Simulation summary

Formula & Symmetry & System & Theory & Volume [Å³ per atom] \\
\hline
cubic MgSr & Pm-3m & - & PBE+D3 & 37 \\
cubic Mn3NRh & Pm-3m & (001) in-plane biaxial strain of +3.6% & SevenNet-0 (machine-learned potential) & 12 \\